Simulation summary

rev-vdW-DF2 run on dissociation step Mo(NH2)(PF3)3(ad) → Mo(PF3)3(ad) + NH2(ad) on β-Mo2N(001) with mixed Mo/N termination finished: Mo-N distance in the transition state (breaking bond) = 3.27 Å, magnitude of the transition state's imaginary frequency (rigid slab) = 195 cm-1, net Bader charge on the adsorbate in the transition state = -1.16 e, zero-point correction to the forward barrier = -0.04 eV